Formula, System, Method, Remark, Minimum bond distance r_min(Hf–O) [Å], Longest Hf–O bond length [Å], Hafnium–fluorine bond distance to the adsorbate [Å]
amorphous HfO2 with 6.7 OH per nm², "surface Hf atom (bonded to 6 O, and to F of the adsorbate; 3.1 Å below the adsorbate-free surface's top heavy atom) beside reacted ClF3 (split into ClF (with no bond to the surface) and 2 × F (on Hf)), coverage 0.84 per nm²", r2SCAN+rVV10, "one small patch, and a learned potential made the glass; other products may be lower", 2.06, 2.33, 2.05